Computed values

Within rev-vdW-DF2, the reaction Ru(hfac)2(CO)2* → Ru(hfac)2(CO)* + CO* on Ru(0001) precovered with 3.8 NH per nm² (1.59 nm² cell, hfac: hexafluoroacetylacetonate) is found to have a Ru-C distance in the transition state (breaking bond) of 2.41 Å, a magnitude of the transition state's imaginary frequency (rigid slab) of 54 cm-1, a net Bader charge on the adsorbate in the transition state of -1.72 e and a zero-point correction to the forward barrier of 0.00 eV.